Calculated properties

| formula | space group | functional | resistivity times mean free path along worst axis [×10⁻¹⁶ Ω m²] |
|---|---|---|---|
| TaVMn2Ir2Al2 | P-4m2 | r²SCAN | 354 |